Computed values

With PBEsol, we obtain for the (11-20) surface of Cu2Al3 [P-3m1] (8.2 Å film) a surface energy γ of 1.13 J/m^2.

With PBEsol, we obtain for the (010) AsCs2Tl surface [Amm2, No. 38] (d_slab = 8.4 Å) a surface energy γ of 0.30 J/m^2.

With HISS, we obtain for the (110) Ge2HfZr surface [Pmc21, No. 26] (d_slab = 9.4 Å) (remark: doubtful: it includes the strain energy of another functional's geometry) a surface energy γ of 1.93 J/m^2.

Calculations on the (101) surface of Sr5Mg4Zn [P4/mmm] (4.0 Å film) with BEEF-vdW (remark: doubtful: it includes the strain energy of another functional's geometry) yield a surface energy γ of 0.59 J/m^2.

Calculations on the (110) Bi2OSr3 surface [Cmcm, No. 63] (d_slab = 11.3 Å) with HISS (remark: doubtful: it includes the strain energy of another functional's geometry) yield a surface energy γ of 0.55 J/m^2.

With TM, we obtain for the (010) ytterbium(II) bromide surface [Pbcn, No. 60] (d_slab = 8.1 Å) (remark: doubtful: it includes the strain energy of another functional's geometry) a surface energy γ of 0.41 J/m^2.

With PBEsol, we obtain for the (11-20) H2HfTe surface [R3m, No. 160] (d_slab = 8.9 Å) a surface energy γ of 0.82 J/m^2.

With HSE06, we obtain for the (001) Al5Ni2 surface [C2/c, No. 15] (d_slab = 9.9 Å) (remark: doubtful: it includes the strain energy of another functional's geometry) a surface energy γ of 1.70 J/m^2.

Calculations on the (001) AuCu2 surface [I41/amd, No. 141] (d_slab = 11.5 Å) with EAM (force field) yield a surface energy γ of 1.31 J/m^2.

With PET-OMat-S (machine-learned potential), we obtain for the (100) CaMgP4Si2 surface [I-4, No. 82] (d_slab = 6.3 Å) a surface energy γ of 0.77 J/m^2.

With HSE06, we obtain for the (110) Ga2PdRu surface [Fm-3m, No. 225] (d_slab = 4.3 Å) (remark: doubtful: it includes the strain energy of another functional's geometry) a surface energy γ of 1.44 J/m^2.

Calculations on the (110) CHfN2Nb2 surface [I4mm, No. 107] (d_slab = 8.9 Å) with PET-OMat-S (machine-learned potential) yield a surface energy γ of 1.21 J/m^2.